First-principles data

crystal, space group, case, functional, strain energy [meV per atom], "σ (uniaxial, tension positive) [GPa]"
HfZrS4, "C2/m, monoclinic", -4.5% uniaxial strain along [010], rev-vdW-DF2, 20.53, -6.529